MgPd2Al5 (space group Immm, No. 71); r²SCAN; quadrupole coupling size (Pd): 102 MHz; highest NQR line (Pd): 30.4 MHz
Mg2CuN (space group Cmcm, No. 63); r²SCAN; quadrupole coupling size (N): 1.29 MHz; highest NQR line (N): 1.10 MHz
ScZrAs2 (space group P4/mmm, No. 123); r²SCAN; quadrupole coupling size (Zr): 4.48 MHz; highest NQR line (Zr): 1.34 MHz
Zr5TiAl3 (space group P63/mcm, No. 193); r²SCAN; quadrupole coupling size (Al): 3.83 MHz; highest NQR line (Al): 1.15 MHz
K2PdBrCl3 (space group Amm2, No. 38); r2SCAN+rVV10; quadrupole coupling size (Br): 297 MHz; highest NQR line (Br): 149 MHz
BaZn2(BO3)2 (space group P-1); r²SCAN; quadrupole coupling size (Zn): 16.3 MHz; highest NQR line (Zn): 4.33 MHz; field gradient Vzz (B): 2.68 ×10²¹ V/m²; field gradient's asymmetry (B): 0.24; quadrupole coupling size (B): 2.63 MHz; highest NQR line (B): 1.33 MHz
Hf4GaAl (space group P4/mcc, No. 124); r²SCAN; quadrupole coupling size (Ga): 32.1 MHz; highest NQR line (Ga): 16.0 MHz; field gradient Vzz (Al): 1.43 ×10²¹ V/m²; field gradient's asymmetry (Al): 0.00; quadrupole coupling size (Al): 5.05 MHz; highest NQR line (Al): 1.52 MHz
SrFe2AsN (space group Cmcm, No. 63); r²SCAN; quadrupole coupling size (N): 0.470 MHz; highest NQR line (N): 0.360 MHz
LiGa(BO3)(OH)·H2O (space group Cc, No. 9); r2SCAN+rVV10; quadrupole coupling size (Ga): 7.97 MHz; highest NQR line (Ga): 4.11 MHz; field gradient Vzz (B): 2.61 ×10²¹ V/m²; field gradient's asymmetry (B): 0.01; quadrupole coupling size (B): 2.56 MHz; highest NQR line (B): 1.28 MHz
BaSrNi4V4O16 (space group I-4c2, No. 120); r2SCAN+U; quadrupole coupling size (Sr): 13.2 MHz; highest NQR line (Sr): 2.20 MHz; field gradient Vzz (V): 1.08 ×10²¹ V/m²; field gradient's asymmetry (V): 0.99; quadrupole coupling size (V): 1.36 MHz; highest NQR line (V): 0.261 MHz
CaZn11Al (space group C2/m, No. 12); r²SCAN; quadrupole coupling size (Al): 1.62 MHz; highest NQR line (Al): 0.437 MHz
LiSc2SbO6 (space group R3); r²SCAN; quadrupole coupling size (Sb): 15.2 MHz; highest NQR line (Sb): 4.56 MHz
BaCoSn (space group P4/nmm); r2SCAN+rVV10; quadrupole coupling size (Co): 16.9 MHz; highest NQR line (Co): 3.62 MHz; field gradient Vzz (Sn): 2.58 ×10²¹ V/m²; field gradient's asymmetry (Sn): 0.59
KPbScCl6 (space group P-31c); r2SCAN+rVV10; quadrupole coupling size (Cl): 10.9 MHz; highest NQR line (Cl): 5.65 MHz
SrMg2SnGe (space group I4mm); r²SCAN; quadrupole coupling size (Ge): 48.7 MHz; highest NQR line (Ge): 8.12 MHz
SrCa2Mg3 (space group P4/mmm); r²SCAN; quadrupole coupling size (Ca): 0.300 MHz; highest NQR line (Ca): 0.064 MHz
Ba2AsF7 (space group C2/c, No. 15); r²SCAN; quadrupole coupling size (As): 128 MHz; highest NQR line (As): 64.4 MHz
Ba2ScPd4Sn3 (space group P-4m2); r²SCAN; quadrupole coupling size (Sc): 21.6 MHz; highest NQR line (Sc): 4.64 MHz
Ba2LuS3Br (space group P4/nmm, No. 129); r2SCAN+rVV10; quadrupole coupling size (Br): 9.55 MHz; highest NQR line (Br): 4.77 MHz
La2Ni4Ga3Al (space group P-4m2); r²SCAN; quadrupole coupling size (Al): 2.37 MHz; highest NQR line (Al): 0.710 MHz
BaVF5 (space group C2/c, No. 15); r2SCAN+U; quadrupole coupling size (V): 7.06 MHz; highest NQR line (V): 1.36 MHz
HgAsBr (space group P21/m, No. 11); r2SCAN+rVV10; quadrupole coupling size (Br): 84.4 MHz; highest NQR line (Br): 47.8 MHz
TaMoO5 (space group C2/c); r2SCAN+U; quadrupole coupling size (Mo): 5.05 MHz; highest NQR line (Mo): 1.48 MHz
MgCoIn (space group Pmmm); r²SCAN; quadrupole coupling size (Co): 26.4 MHz; highest NQR line (Co): 5.29 MHz; field gradient Vzz (In): -21.3 ×10²¹ V/m²; field gradient's asymmetry (In): 0.98; quadrupole coupling size (In): 398 MHz; highest NQR line (In): 60.9 MHz
KNaSnF6 (space group Pna21, No. 33); r²SCAN; quadrupole coupling size (Na): 0.728 MHz; highest NQR line (Na): 0.372 MHz; field gradient Vzz (Sn): -1.61 ×10²¹ V/m²; field gradient's asymmetry (Sn): 0.19
ScZnAl (space group P-6m2, No. 187); r²SCAN; quadrupole coupling size (Zn): 17.6 MHz; highest NQR line (Zn): 5.28 MHz; field gradient Vzz (Al): 2.23 ×10²¹ V/m²; field gradient's asymmetry (Al): 0.00; quadrupole coupling size (Al): 7.89 MHz; highest NQR line (Al): 2.37 MHz
Sr2CaAuN (space group P4/mmm, No. 123); r2SCAN+rVV10; quadrupole coupling size (Ca): 12.4 MHz; highest NQR line (Ca): 2.66 MHz; field gradient Vzz (N): -0.22 ×10²¹ V/m²; field gradient's asymmetry (N): 0.00; quadrupole coupling size (N): 0.110 MHz; highest NQR line (N): 0.082 MHz
NiAl2TeO6 (space group C2/c, No. 15); r2SCAN+U; quadrupole coupling size (Al): 6.23 MHz; highest NQR line (Al): 1.67 MHz; field gradient Vzz (Te): -32.3 ×10²¹ V/m²; field gradient's asymmetry (Te): 0.62
Fe3Ni4Al (space group I4/mmm, No. 139); r²SCAN; quadrupole coupling size (Al): 1.20 MHz; highest NQR line (Al): 0.359 MHz
KNa2O(OH) (space group I4mm); r²SCAN; quadrupole coupling size (Na): 3.16 MHz; highest NQR line (Na): 1.74 MHz; field gradient Vzz (H): 2.60 ×10²¹ V/m²; field gradient's asymmetry (H): 0.00; quadrupole coupling size (H): 0.180 MHz; highest NQR line (H): 0.135 MHz
NaBa2Nb5O15 (space group P4bm, No. 100); r²SCAN; quadrupole coupling size (Ba): 50.5 MHz; highest NQR line (Ba): 26.8 MHz
Ca2HfNbAs4 (space group P2/m, No. 10); r²SCAN; quadrupole coupling size (Nb): 33.2 MHz; highest NQR line (Nb): 5.31 MHz